* cesium copper sulfide CsCuS (space group Cmcm), -1.2% uniaxial strain parallel to [010]: r²SCAN cell length a 5.378 angstrom, b lattice parameter 14.74 angstrom, unit-cell parameter c 5.096 angstrom, density ρ 3.756 g/cm^3, avg. NN distance r_NN 2.593 angstrom, shortest center-to-vertex distance in the S coordination polyhedron 2.143 angstrom